Computed values

Within r2SCAN+rVV10, Th3P4-type La3S4 is found to have a net spin moment of 0.00 μB per atom.

TiV6O8F6 (space group C2/m) was studied in r²SCAN, where its cell volume per atom equals 12.4 Å³/atom.

Within r2SCAN+rVV10, monoclinic KAlSn5 (space group No. 5) is found to have a density ρ of 4.83 g/cm³, an energy above the lowest-energy combination of other phases of 56 meV per atom and an atomization energy per atom of 3.25 eV per atom.

orthorhombic Nb3CuB3 (space group No. 63) (spin-orbit: if heavy) was studied in phonons alone in r2SCAN, at 300 K, where its resistivity due to electron-phonon scattering at room temperature equals 15.77 micro-ohm cm and its electron mean free path λ at room temperature (r2SCAN, with any SOC correction) equals 11.8 nm.

trigonal Na6NiSi2 (space group No. 164) was studied in r²SCAN, where its net spin moment equals 0.00 μB per atom.

orthorhombic Cs4Mg3Br4Cl6 (space group No. 64) (temperature: 300) was studied in Boltzmann equation in PET-MAD, on a structure that the potential relaxed and DFT didn't, where its mean phonon thermal conductivity κph at room temperature from the Peierls-Boltzmann equation with a learned interatomic potential equals 0.36 W/mK, its lattice thermal conductivity along the most conductive direction at room temperature from the Boltzmann transport equation with a machine-learned potential equals 0.46 W/mK, its κL along the lowest-κ direction at room temperature (MLIP, BTE) equals 0.24 W/mK, its ratio of maximum to minimum directional lattice thermal conductivity at room temperature from the Boltzmann transport equation with a machine learning interatomic potential equals 1.91, its MLIP-BTE average κ_lat at room temperature with no isotope scattering equals 0.36 W/mK and its mean ratio of phonon linewidth to phonon frequency at room temperature from the Boltzmann equation with MLIP force constants equals 7.61 %.

BaSiO3 (space group P63/mmc) (temperature: 300) was studied in r²SCAN, where its phonon thermal conductivity along the c axis at room temperature from r2SCAN Boltzmann transport calculations equals 45.67 W/mK.

tetragonal ReAlGe (space group No. 107) was studied in HSE06, where its theoretical band-gap energy equals 0.59 eV.

Within r2SCAN+U, cubic TlNbWO6 (space group No. 216) is found to have a cell volume per atom of 13.5 Å³/atom.

Within HSE06, C-type La2O3 is found to have an enthalpy of formation of -3.53 eV per atom. When La2O3 (hexagonal, P-3m1) is measured, the formation enthalpy is -428.7 kcal/mol (298.15 K).

the orthorhombic MgAlB4 (221) surface (space group No. 65) was studied in r²SCAN, where its work function equals 4.28 eV.

Within r²SCAN, cubic AgIn2 (space group No. 225) is found to have a net spin moment of 0.00 μB per atom.

tetragonal Li2Ca3Pr3Zn4 (space group No. 123) was studied in r²SCAN, where its ω_max(Γ) without LO-TO splitting equals 284 1/cm, its frequency of the lowest-lying optical mode equals 34 1/cm and its frequency ω for in-phase motion of calcium and its periodic copies equals 115 1/cm.

monoclinic Cs2WO3(TeO3) (space group No. 11) was studied in HSE06, where its theoretical band-gap energy equals 3.90 eV.

rhombohedral Zn4Ga5Al3O16 (space group No. 166) (wavelength: 213, thickness: 1000, diameter: 30, bias: 2, gap: HSE06, bands: hse06) was studied in a photodiode's simulation (drift-diffusion, with HSE06's gap and carriers and r2SCAN's spectrum), where its PD bandwidth equals 30.28 GHz, its quantum efficiency η at λ = 213 nm equals 100 %, its bandwidth × quantum efficiency equals 30.28 GHz and its J_sat equals 4371.8 A/cm².

orthorhombic PtSiS (space group No. 61) was studied in HSE06, where its theoretical direct band gap equals 1.91 eV.

trigonal GaAl4 (space group No. 164) was studied in r2SCAN, from the Fermi surface, where its mean free-carrier plasma frequency ωpl equals 9.93 eV.

Li3Nb2VMoRu4Ge4 (space group Cm) (temperature: 300) was studied in Boltzmann equation in PET-MAD, on a structure that the potential relaxed and DFT didn't, where its relative coherence contribution to the lattice thermal conductivity at room temperature (BTE, machine-learned potential) equals 1.74 %, its fractional four-phonon scattering rate Γ4/Γ_tot of heat-carrying phonons at room temperature from the Boltzmann transport equation (BTE) using an ML interatomic potential equals 3.6 %, its phonon mean free path at 50% cumulative lattice thermal conductivity at room temperature (BTE, machine-learning potential) equals 60.0 nm, its BTE-calculated a-axis lattice thermal conductivity κL at room temperature using a machine learning potential (MLP) equals 12.52 W/mK, its phononic thermal conductivity κph parallel to the crystallographic b axis at room temperature from the BTE with a machine learning potential (MLP) equals 12.79 W/mK and its lattice thermal conductivity along the c axis at room temperature (BTE, MLIP) equals 14.30 W/mK.

CaGa2N2 (space group R-3m) was studied in r²SCAN, where its density ρ equals 5.22 g/cm³, its energy above the lowest-energy combination of other phases equals 15 meV per atom and its atomization energy per atom equals 4.23 eV per atom.

Within r²SCAN, TiMnB4 (space group P6/mmm) is found to have a cell volume per atom of 8.2 Å³/atom.

Within r²SCAN, anatase-type SnO2 (space group I41/amd) is found to have a density ρ of 6.13 g/cm³, an energy above the lowest-energy combination of other phases of 86 meV per atom and an atomization energy per atom of 4.76 eV per atom. As measured, SnO2 (P42/mnm) has a density of 6.95 g/cm³ (298 K). As measured, SnO2 (rutile, P42/mnm) has a cohesive energy of 330 kcal/mol.

Within HSE06, AlSbTe (space group Pnma) is found to have a theoretical band-gap energy of 1.51 eV.

the cubic Sr2AgSb (321) surface (space group No. 225) was studied in r2SCAN+rVV10, where its surface energy γ equals 0.70 J m⁻².

rhombohedral Y2Si7O2 (space group No. 166) was studied in r²SCAN, where its cell volume per atom equals 18.5 Å³/atom.

orthorhombic TlCuSe4 (space group No. 33) was studied in r2SCAN+rVV10, where its B0 equals 27 GPa.

Hg6TeO6F6 (space group R-3) was studied in r²SCAN, where its density ρ equals 9.46 g/cm³, its energy above the lowest-energy combination of other phases equals 44 meV per atom and its atomization energy per atom equals 2.53 eV per atom.

Within r²SCAN, monoclinic OsGe2 (space group No. 12) is found to have a cell volume per atom of 15.7 Å³/atom.

the tetragonal Mg2CoGaGe2 (112) surface (space group No. 115) (non-spin-polarized) was studied in r²SCAN, where its surface energy γ equals 0.86 J m⁻².

orthorhombic MgIn4P4Te (space group No. 44) was studied in r2SCAN+rVV10, where its theoretical band-gap energy equals 1.25 eV.

orthorhombic BaPt3Zn2 (space group No. 63) was studied in optB86b-vdW, where its net spin moment equals 0.00 μB per atom.

Within HSE06 with spin-orbit coupling where it matters, averaged at 300 K, over all directions, α-GeTe (space group R3m) is found to have a ⟨mh*⟩ (HSE06) of 0.20 m0. When GeTe (R3m) is measured, the hole mass is 0.3 m_e (2e+20 carriers per cm³, density-of-states).

Within PBEsol, the (10-13) surface of YMgAl (space group P63/mmc) is found to have a surface energy γ of 1.15 J m⁻².